PBEsol predicts that MgBa2As2 in Cmc21 (remark: doubtful) has a mean electronic relative permittivity of 9.652 and a long-wavelength refractive index (mean over directions) of 3.107.